{"formula": "the gas-phase dissociation SiMe3(OAc)⁻ → SiMe2(OAc)⁻ (rearranged) + CH3", "xc": "ωB97M-V//ωB97X-D3(BJ)", "remark": "not checked against measurements; the ion is at best metastable", "dissociation energy at 0 K [eV]": 1.73}
{"formula": "GaAs", "sg": "F-43m", "case": "in uniaxial strain normal to (100), lateral lattice held", "xc": "DFT-r2SCAN", "in-plane normal stress in the [010] direction at the highest stress (tensile positive, compressive negative) [GPa]": 4.16, "in-plane normal stress perpendicular to [010] at maximum stress (tension positive) [GPa]": 4.16, "min. Ga-As distance at max. stress (neighbors defined at zero strain) [Å]": 2.78, "largest separation of initially neighbouring gallium and arsenic atoms at the highest stress reached [Å]": 2.78}